Calculated properties

Hf2NbGe2 (space group P4/mbm) by optB88-vdW → near-Fermi-level density of states (DOS, window half-width ≈ 0.4 eV) 0.501 states/eV per atom
tetragonal AlRh6V (space group P4/mmm, tetragonal), neutral H interstitial, 32-site supercell by GGA-PBEsol → near-Fermi-level density of states (DOS, window half-width ≈ 0.4 eV) 0.778 states/eV per atom
trigonal NTaW (space group P31m, trigonal), S at the N position (site 2 of 2), site fraction 1/9 by r²SCAN → near-Fermi-level density of states (DOS, window half-width ≈ 0.4 eV) 0.470 states/eV per atom
tetragonal Ge2LaNiRu (space group I-4m2, tetragonal), neutral Ge-on-Ru antisite, 25-site supercell by r²SCAN → near-Fermi-level density of states (DOS, window half-width ≈ 0.4 eV) 0.530 states/eV per atom